compound; space group; case; theory; remark; energy relative to the ordered Pmm2 structure [meV atom⁻¹]
Pb₂ZrSnO₆; #38; -; PBE; doubtful: it includes the strain energy of another functional's geometry; -8.719
Co2NiPtGe2Si2; P4mm; -; MACE-MPA-0 (machine-learned potential); doubtful; -0.001
ordered InP₀.₂₅As₀.₅Sb₀.₂₅; #38; -; vdW-DF-cx; doubtful: it includes the strain energy of another functional's geometry; 10.38
Sc2InGaN4; Pmmm; -; WC; doubtful: it includes the strain energy of another functional's geometry; 11.01
ordered In₀.₇₅Al₀.₂₅P₀.₅As₀.₅; #25; ordered variant in Pm; PET-OMat-S (machine-learned potential); -; -2.963
ordered Ga₀.₇₅Al₀.₂₅As; #7; -; PET-OMat-S+D3(BJ) (machine-learned potential); -; 0.009
InGaAl2N4; Pm; -; r²SCAN; -; 0.834
ScBa₂TaO₆; #123; P4/mmm chemical order, 33% hetero-pairs; SevenNet-0 (machine-learned potential); -; 0.662